Relaxed structures from a DFT study of the step EtSH → SEt* + H* (EtSH dissociates at a bond to H) on bare W(110)

They can include metastable forms, forms that only their symmetry keeps from distorting, and reference structures, such as a clean host or a free molecule. Many lattices were held, and may come from another functional. Learned potentials proposed many of the starting structures, and made any amorphous part.

A slab (2 C, 6 H, 1 S and 64 W atoms), relaxed in r2SCAN+rVV10 with the first 32 atoms held:
73
Lattice="10.9511 0 0 -3.6504 10.3248 0 0 0 22" pbc="T T F"
W 0.913 1.291 4.75
W 3.65 1.291 4.75
W 6.388 1.291 4.75
W 9.126 1.291 4.75
W 0 3.872 4.75
W 2.738 3.872 4.75
W 5.475 3.872 4.75
W 8.213 3.872 4.75
W -0.913 6.453 4.75
W 1.825 6.453 4.75
W 4.563 6.453 4.75
W 7.301 6.453 4.75
W -1.825 9.034 4.75
W 0.913 9.034 4.75
W 3.65 9.034 4.75
W 6.388 9.034 4.75
W 0 0 6.985
W 2.738 0 6.985
W 5.476 0 6.985
W 8.213 0 6.985
W -0.913 2.581 6.985
W 1.825 2.581 6.985
W 4.563 2.581 6.985
W 7.301 2.581 6.985
W -1.825 5.162 6.985
W 0.913 5.162 6.985
W 3.65 5.162 6.985
W 6.388 5.162 6.985
W -2.738 7.744 6.985
W 0 7.744 6.985
W 2.738 7.744 6.985
W 5.475 7.744 6.985
W 0.917 1.282 9.227
W 3.645 1.295 9.226
W 6.384 1.297 9.229
W 9.127 1.291 9.209
W 0.007 3.865 9.219
W 2.747 3.87 9.227
W 5.493 3.888 9.199
W 8.22 3.869 9.219
W -0.91 6.449 9.219
W 1.822 6.452 9.209
W 4.559 6.461 9.22
W 7.299 6.454 9.221
W -1.832 9.011 9.196
W 0.904 9.037 9.227
W 3.644 9.04 9.219
W 6.382 9.034 9.222
W 8.211 0.011 11.372
W 1.777 2.62 11.421
W 4.583 2.607 11.431
W 7.321 2.567 11.375
W 10.038 2.572 11.371
W -1.816 5.155 11.362
W 0.915 5.162 11.373
W 3.624 5.189 11.352
W 6.381 5.177 11.37
W 0 7.747 11.369
W 2.727 7.746 11.372
W 5.472 7.735 11.368
W 8.211 7.737 11.354
W -0.912 10.289 11.398
W 1.879 10.284 11.381
W 7.289 10.323 11.354
H 6.043 3.474 12.484
S 3.171 1.601 13.127
H 0.712 1.724 14.8
C 2.865 1.719 14.946
H 1.423 0.112 14.971
H 2.963 2.784 15.171
C 1.506 1.155 15.288
H 3.688 1.168 15.408
H 1.355 1.2 16.37

A slab (2 C, 6 H, 1 S and 64 W atoms), relaxed in rev-vdW-DF2 with the first 32 atoms held:
73
Lattice="10.9511 0 0 -3.6504 10.3248 0 0 0 22" pbc="T T F"
W 0.913 1.291 4.75
W 3.65 1.291 4.75
W 6.388 1.291 4.75
W 9.126 1.291 4.75
W 0 3.872 4.75
W 2.738 3.872 4.75
W 5.475 3.872 4.75
W 8.213 3.872 4.75
W -0.913 6.453 4.75
W 1.825 6.453 4.75
W 4.563 6.453 4.75
W 7.301 6.453 4.75
W -1.825 9.034 4.75
W 0.913 9.034 4.75
W 3.65 9.034 4.75
W 6.388 9.034 4.75
W 0 0 6.985
W 2.738 0 6.985
W 5.476 0 6.985
W 8.213 0 6.985
W -0.913 2.581 6.985
W 1.825 2.581 6.985
W 4.563 2.581 6.985
W 7.301 2.581 6.985
W -1.825 5.162 6.985
W 0.913 5.162 6.985
W 3.65 5.162 6.985
W 6.388 5.162 6.985
W -2.738 7.744 6.985
W 0 7.744 6.985
W 2.738 7.744 6.985
W 5.475 7.744 6.985
W 0.918 1.282 9.236
W 3.644 1.295 9.234
W 6.385 1.298 9.235
W 9.127 1.292 9.219
W 0.006 3.866 9.227
W 2.747 3.869 9.236
W 5.492 3.885 9.209
W 8.22 3.869 9.227
W -0.91 6.449 9.227
W 1.823 6.452 9.22
W 4.56 6.459 9.229
W 7.298 6.454 9.232
W -1.83 9.012 9.206
W 0.904 9.036 9.234
W 3.645 9.039 9.227
W 6.384 9.035 9.231
W 8.215 0.009 11.395
W 1.765 2.627 11.437
W 7.321 2.565 11.398
W 10.035 2.571 11.393
W -1.816 5.155 11.384
W 0.914 5.165 11.395
W 3.63 5.189 11.375
W 6.382 5.177 11.395
W 0 7.749 11.393
W 2.729 7.745 11.393
W 5.471 7.734 11.392
W 8.212 7.736 11.378
W -0.905 10.291 11.42
W 1.881 10.284 11.393
W 7.289 10.319 11.376
W 4.58 2.601 11.452
H 6.048 3.464 12.53
S 3.143 1.621 13.166
H 0.655 1.726 14.84
H 1.393 0.11 15.021
C 2.82 1.747 14.998
H 2.905 2.823 15.218
C 1.463 1.165 15.335
H 3.655 1.205 15.468
H 1.303 1.21 16.426

A slab (2 C, 6 H, 1 S and 64 W atoms), relaxed in PBEsol with the first 32 atoms held:
73
Lattice="10.9511 0 0 -3.6504 10.3248 0 0 0 22" pbc="T T F"
W 0.913 1.291 4.75
W 3.65 1.291 4.75
W 6.388 1.291 4.75
W 9.126 1.291 4.75
W 0 3.872 4.75
W 2.738 3.872 4.75
W 5.475 3.872 4.75
W 8.213 3.872 4.75
W -0.913 6.453 4.75
W 1.825 6.453 4.75
W 4.563 6.453 4.75
W 7.301 6.453 4.75
W -1.825 9.034 4.75
W 0.913 9.034 4.75
W 3.65 9.034 4.75
W 6.388 9.034 4.75
W 0 0 6.985
W 2.738 0 6.985
W 5.476 0 6.985
W 8.213 0 6.985
W -0.913 2.581 6.985
W 1.825 2.581 6.985
W 4.563 2.581 6.985
W 7.301 2.581 6.985
W -1.825 5.162 6.985
W 0.913 5.162 6.985
W 3.65 5.162 6.985
W 6.388 5.162 6.985
W -2.738 7.744 6.985
W 0 7.744 6.985
W 2.738 7.744 6.985
W 5.475 7.744 6.985
W 0.917 1.28 9.211
W 3.644 1.294 9.206
W 6.384 1.297 9.211
W 9.127 1.291 9.194
W 0.006 3.866 9.203
W 2.748 3.869 9.211
W 5.493 3.887 9.181
W 8.22 3.869 9.202
W -0.91 6.448 9.201
W 1.822 6.452 9.194
W 4.559 6.459 9.203
W 7.299 6.454 9.205
W -1.831 9.01 9.18
W 0.903 9.037 9.21
W 3.645 9.039 9.202
W 6.383 9.035 9.205
W 8.214 0.009 11.339
W 7.32 2.566 11.343
W 10.035 2.571 11.338
W -1.816 5.154 11.329
W 0.914 5.166 11.339
W 3.63 5.19 11.321
W 6.383 5.176 11.338
W 0.001 7.748 11.338
W 2.728 7.745 11.338
W 5.471 7.734 11.335
W 8.212 7.736 11.322
W 1.881 10.284 11.342
W 7.288 10.319 11.323
W 1.766 2.627 11.384
W 4.58 2.599 11.397
W -0.906 10.293 11.367
H 6.038 3.473 12.446
S 3.148 1.622 13.08
H 0.705 1.731 14.77
H 1.429 0.108 14.94
C 2.866 1.729 14.9
H 2.969 2.803 15.13
C 1.515 1.162 15.257
H 3.706 1.175 15.352
H 1.367 1.207 16.35
